We ran DFT (r2SCAN) on a substitutional Ag impurity at the Ni site ($\mathrm{Ag_{Ni}}$) (site 2 of 3) in Ni3 Pt4 (space group Cm) (16.7% Ag) and found that its density of states within about 0.4 eV of the Fermi level is 0.880 states/eV per atom, its spin polarisation near the Fermi level is -37.99 %, its net spin moment of the cell is 6.473 μB and its largest spin moment on one atom is 1.028 μB.
When Mo2 Ta3 W1 (space group Amm2) is calculated with PET-OMAD-S (machine-learned potential), the lowest optical phonon at the zone centre (negative if imaginary) is 101.8 cm⁻¹.
We ran DFT (PBE) on the As1 In6 P5 (010) surface (space group Cm) (6.3 Å film) and found that its ionization potential is 5.20 eV.
We ran PBE+D3(BJ) on a substitutional Fe impurity at the Mo site ($\mathrm{Fe_{Mo}}$) in Mo1 S3 Se1 W1 (space group P3m1) (1 in 4) and found that its substitution energy is 2.85 eV.
We ran r²SCANh on In1 O4 Sc1 Zn1 (space group R3m) and found that its computed widest gap near the Fermi level is 3.216 eV and its computed gap between filled and empty levels is 3.216 eV.
We ran DFT (PBEsol) on the zinc-blende Sn$_{0.5}$Ge$_{0.5}$ (110) surface (6.5 Å film, hydrogen-capped) and found that its surface energy relative to the bulk and H2 molecules is 0.429 J/m².
We ran SevenNet-0 (machine-learned potential) on a neutral Si monovacancy ($\mathrm{V_{Si}}$) (site 3 of 3) in Nb3 Si8 W1 (space group Immm) (36-atom cell, from the pure elements) and found that its formation energy is 1.13 eV.
We ran DFT (r2SCAN) on Ga3Al3As3Sb2P (space group P31m) and found that its hole mass (harmonic mean over directions) is 0.215 m_e, its highest zone-centre vibration of the computed cell is 390.1 cm⁻¹ and its energy of mixing from GaAlAsSb and GaAlAsP in the P3m1 structure is -5.043 meV/atom.
In the lab, the (110) surface of InSb (F-43m) shows an electron affinity of 4.59 eV (single crystal, (110) face, photoelectric threshold minus gap). When the zinc-blende InSb (110) surface (13.9 Å film) is calculated with PBE+D3(BJ), the electron affinity is 3.92 eV.
When the (110) surface of Pb2SSe (space group P2/m) (7.4 Å film) is calculated with DFT (LDA), the ionization potential is 5.07 eV.
When a freestanding sheet of Br2 Cr1 (space group C2/m) (4 layers) is calculated with MACE-MPA-0+D3(BJ) (machine-learned potential) (remark: not the ground state), the cleavage energy is 0.32 J/m².
When a freestanding sheet of As1 Br1 W1 (space group Pm) (1 layer) is calculated with PBE+D3(BJ), the work function is 4.35 eV.
We ran DFT (LDA) on a (010)-oriented slab of Rh1 Si1 (about 9 Å thick, with Co for the outermost Rh) and found that its density of states within about 0.2 eV of the Fermi level is 0.438 states/eV per atom.
When a substitutional Ge impurity at the Si site ($\mathrm{Ge_{Si}}$) (site 1 of 2) in ordered Ba$_{0.5}$Sr$_{0.5}$Si$_{2}$ (space group P2/m) (1 in 16) is calculated with DFT (PBE) (remark: doubtful: it includes the strain energy of another functional's geometry), the substitution energy is -0.14 eV.
When the O4 Ru1 Ti1 (010) surface (space group Cmmm) (6.7 Å film) is calculated with DFT (PBE), the net magnetic moment is 0.30 μB per atom.
When a neutral Co-on-Si antisite in ZrTiCoSi2 (space group I-4m2) (25-atom cell) is calculated with DFT (PBEsol), the density of states within about 0.4 eV of the Fermi level is 0.752 states/eV per atom.